Calculated properties

Task: estimate the PBE0-D3(BJ)//ωB97X-D3(BJ) result for the gas-phase dissociation cyclopentanone → C5H7O (SMILES O=C1[CH]CCC1) + H (remark: not checked against measurements).
Answer: BDE at 0 K 3.69 eV

Task: estimate the scalar-relativistic r²SCAN result for the technetium–mercury neutral-atom pair in isolation (lowest potential curve found, separated-atom asymptote set to zero) (remark: not checked against measurements; r2SCAN's free Tc atom has a configuration that isn't the lowest in CCSD(T)).
Answer: interatomic potential at 1.1 Å 174.3 eV, interatomic potential at 1.2 Å 113.5 eV, interatomic potential at 1.3 Å 75.34 eV, interatomic potential at 1.4 Å 50.68 eV, interatomic potential at 1.5 Å 34.52 eV and interatomic potential at 1.6 Å 23.27 eV

Q: What does vdW-DF2 give for pyrrole adsorbed on bare W(110) (0.88 intact molecules per nm²)?
A: The closest bonding distance of adsorbate C to surface W is 2.24 Å.

Task: estimate the r²SCAN+rVV10 result for an adsorbed Ir4 cluster on the basal plane of monolayer 1T-PtSe$_2$ (most stable isomer lying flat on the surface) (remark: the program warned about an electronic state).
Answer: smallest Ir-Ir separation within the cluster 2.34 Å, closest contact with a surface Se atom 2.33 Å, net atomic charge summed over the cluster, Bader method 0.07 e, total Hirshfeld spin moment of the cluster 0.5 μB and binding energy of the cluster to the surface, relative to the free cluster in the same frozen geometry (positive if bound) 4.87 eV